Computed values

According to rev-vdW-DF2, MnFeB8 (space group P2/m) has a magnetic moment of 0.04 μ_B/atom.

At the HSE06 hybrid DFT level, ordered In0.875Ga0.125N (space group P3m1) shows a computed minimum direct energy gap of 0.851 eV.